Compound	Symmetry	Functional	Formation energy [eV/atom]
ScLa2Rb3Te6	C2/m, No. 12	r2SCAN+rVV10	-1.64
FePtAl2	P4/mmm	DFT-r2SCAN	-0.66
NpAgCl6	R-3, No. 148	r2SCAN+rVV10	-1.58
Ni2CaGe	Pmmn, No. 59	DFT-r2SCAN	-0.44
Sc4Rh2PtGa	R-3m	DFT-r2SCAN	-1.00
Fe3O2F4	P1, No. 1	r2SCAN+U	-2.20
MgCs2Br4	I4/mmm, No. 139	r2SCAN+rVV10	-1.94
C15H13Br2ClN2O3	P-1, No. 2	r2SCAN+rVV10	-0.17
AlCu3Ni2	Cmmm, No. 65	DFT-r2SCAN	-0.20
CH8N3O3P	P21	r2SCAN+rVV10	-0.83
BePtF6	R-3	DFT-r2SCAN	-2.16
TcAg3I2F6	P-1, No. 2	DFT-r2SCAN	-1.50
ZrInNiS3	P-1, No. 2	DFT-r2SCAN	-1.09
C10H16FeN6O2	Cc, No. 9	r2SCAN+rVV10	-0.08
Hf2TiAgN	P4/mmm	DFT-r2SCAN	-0.82
Cr5Si3B	P63/mcm	DFT-r2SCAN	-0.23